According to r2SCAN, from the optical spectrum, Ge3 Y2 [No. 69] has an intraband plasma energy ħω_p of 3.10 eV. At the HSE06, on the structure from r2SCAN level, La2 N2 O4 Ti1 Zr1 [No. 7] shows a high-frequency dielectric constant (HSE06) of 5.96. At the r2SCAN level, Cs1 La1 Ni8 P8 Sr2 [No. 99] shows a density of 5.47 g/cm³, an energy relative to competing phases of 29 meV atom⁻¹, a crystal binding energy relative to isolated atoms of 4.46 eV/atom and a N(EF) of 0.61 per eV per atom. According to r2SCAN, for the best-conducting or the mean polarisation, aurostibite (AuSb2) (wavelength: 633, thickness: 10) (remark: above a zero of ε1 at 1.00 eV that is too damped to count) has a first plasmon energy Ep (best-conducting or mean polarisation) of 15.09 eV. According to Meep, on r2SCAN with the gap of HSE06, Bi3 Hf6 Ir6 Pd1 Pt2 Sb6 Sc3 [No. 44] has a WGP extinction ratio at 365 nm of 54.0 dB and a WGP transmission T (λ = 365 nm) of 57 %. At the r2SCAN level, the B6 Cu1 Se2(010) surface [No. 15] shows an ionization potential of 4.4 eV. According to r2SCAN, Hg1 Mg2 Sb4 Zn1 [No. 4] has a cell volume per atom of 28 Å³/atom. According to r2SCAN, As1 Hf1 Si1 [No. 129] has an electrical resistivity due to phonon scattering at 300 K in the direction of highest conductivity, calculated with r²SCAN of 13.33 μΩ·cm, a ρ_max/ρ_min over crystal directions in r2SCAN of 5.03, a phonon-limited resistivity at 77 K from the Ziman formula (r2SCAN) of 2.45 μΩ·cm, a r2SCAN relative temperature coefficient of the electron-phonon resistivity, d(ln ρ)/dT, at 300 K of 0.376 % per K, a Drude scattering time τ at 300 K of 10.0 fs and a r2SCAN plasma frequency of 5.20 eV. At the r2SCAN level, RbFeN2 [Fd-3m] shows a rigidity modulus of 41 GPa and a Young's modulus of 110 GPa. According to r2SCAN, Cu2 Li3 Mg1 Si2 [No. 115] has a lowest of the three principal plasma energies of 5.26 eV, a ratio of the second-largest to the largest principal plasma energy of 1, a solar-weighted absorptance of a planar surface of 46 %, a visible light transmittance of a film 10 nm thick of 52 %, a plasmonic quality factor −ε1/ε2 at 633 nm of 0.00 and a spectral reflectance at 633 nm of 23 %. At the r2SCAN level, Ca1 Nd3 Sc4 Te8 [No. 186] shows a rigidity modulus of 34 GPa and a Young's modulus of 85 GPa. Measurements on TaC (Fm-3m) find a density of 14.48 g/cm³ (theoretical density) and a cohesive energy of 8.46 eV per atom (NaCl type). According to r2SCAN, rock-salt TaC [Fm-3m] has a density of 14.43 g/cm³, an energy relative to competing phases of -30 meV atom⁻¹, a crystal binding energy relative to isolated atoms of 8.47 eV/atom and a N(EF) of 0.30 per eV per atom.